Calculated properties

We ran LAK on lanthanum on titanium's site in a stack of monoclinic HfO2(010) sandwiched between TiN(001) electrodes with 7.5 more oxygen atoms per nm² (outermost electrode layer at interface 1, site coordinated by 5 N + 1 O, 9.4×10¹³ cm⁻²) (remark: one site in one model; not checked against measurements) and found that its E^f(EF = EF,electrode) with μ_La from dhcp La and μ_Ti from hcp Ti is 0.71 eV.